Task: estimate the LAK result for PtCo2NiGe4 in Pm.
Answer: density of states within about 0.4 eV of the Fermi level 0.295 states/eV per atom

Q: What does DFT-PBEsol give for Mo1 Ti3 Zn2 in Cmmm?
A: The density of states within about 0.4 eV of the Fermi level is 0.854 states/eV per atom, the shear modulus (Hill average) is 45.69 GPa, the Young's modulus (Hill average) is 123.6 GPa, the Poisson's ratio (Hill average) is 0.352, the longitudinal speed of sound in a polycrystal is 5.432 km/s and the transverse speed of sound in a polycrystal is 2.594 km/s.

Task: estimate the DFT-PBEsol result for TaNb4TiC3 in Cm.
Answer: density of states within about 0.4 eV of the Fermi level 0.414 states/eV per atom

Q: What does DFT (r2SCAN) give for the point defect Ni_Fe in iron pernitride (FeN2) in Pnnm (1-in-8 replacement)?
A: The density of states within about 0.4 eV of the Fermi level is 0.499 states/eV per atom.

Q: What does DFT (r2SCAN) give for Au1 Ba1 Ge1 in P2_13?
A: The density of states within about 0.4 eV of the Fermi level is 0.458 states/eV per atom.

Q: What does HISS give for Ta1 W8 Zr3 in P3m1?
A: The density of states within about 0.4 eV of the Fermi level is 0.344 states/eV per atom and the energy of mixing from TaW2 and ZrW2 in the P63/mmc structure is -15.34 meV/atom.

Task: estimate the r²SCAN+rVV10 result for the neutral point defect Ta_i in S3 Se5 Ta1 W3 in Cm (24-atom supercell) (remark: doubtful: the cells may differ in a second way, such as a distortion that only some of them made, so their differences needn't come from the stated change).
Answer: density of states within about 0.4 eV of the Fermi level 0.257 states/eV per atom

Task: estimate the hybrid DFT (HSE06) result for the neutral point defect V_Te in Cr2 Te4 Zn1 in Fd-3m (28-atom supercell).
Answer: density of states within about 0.4 eV of the Fermi level 0.129 states/eV per atom, spin polarisation near the Fermi level 98.19 %, net spin moment of the cell 26 μB and largest spin moment on one atom 3.717 μB

Task: estimate the DFT-PBEsol result for a neutral Ta vacancy (site 1 of 2) in Ti3Ta2Nb2Ru7 in Pm (28-atom cell).
Answer: density of states within about 0.4 eV of the Fermi level 0.624 states/eV per atom

Task: estimate the DFT (r2SCAN) result for the point defect Ti_Ir in L12 VIr3 (1-in-24 replacement).
Answer: density of states within about 0.4 eV of the Fermi level 0.622 states/eV per atom

Q: What does hybrid DFT (HSE06) give for Ba3 Ga2 Si2 in C2/m?
A: The density of states within about 0.4 eV of the Fermi level is 0.316 states/eV per atom.

Q: What does HSEsol give for NiAs-type aluminum monophosphide in P6_3/mmc?
A: The density of states within about 0.4 eV of the Fermi level is 0.115 states/eV per atom.